DFT results

Cu3Mg2Ni [R-3m, no. 166] by r²SCAN => bulk modulus 112 GPa
SbSe3SnTl [P-1, no. 2] by r2SCAN+rVV10 => bulk modulus 27 GPa
AuLaSn [P63mc, no. 186], non-spin-polarized by r²SCAN => bulk modulus 73 GPa
BaCaHg4P4 [I-4m2, no. 119] by r²SCAN => bulk modulus 34 GPa
ClNU [P4/nmm, no. 129] by r²SCAN => bulk modulus 85 GPa
FMo3O5 [Pmn21, no. 31] by GGA-PBE => bulk modulus 229 GPa
Au2KP2Sb [C2/c, no. 15] by r2SCAN+rVV10 => bulk modulus 53 GPa
LiLaIr2H6 [Fm-3m] by r²SCAN => bulk modulus 129 GPa